{"compound": "rhombohedral Na2CuSnCl6", "space_group": "R3", "system": "under 1 GPa", "method": "r²SCAN", "length of lattice vector a [Å]": 6.690, "unit-cell parameter c [Å]": 17.90, "D_calc [g cm⁻³]": 3.166, "average nearest-neighbor distance ⟨dNN⟩ [Å]": 2.537, "smallest first-neighbour distance of copper [Å]": 2.441, "longest Cu bond length in the first coordination shell [Å]": 2.497}